DFT results

| Compound | Symmetry | Functional | Mean atomic volume [Å³/atom] |
|---|---|---|---|
| LiBeCl3 | C2/m | r2SCAN+rVV10 | 19 |